Ni2BiNaO6 (space group No. 149); r²SCAN+rVV10; net magnetization 0.00 μ_B/atom
Rb3NiO6 (space group No. 1); r²SCAN+U; density 3.39 g/cm^3; energy relative to competing phases 46 meV per atom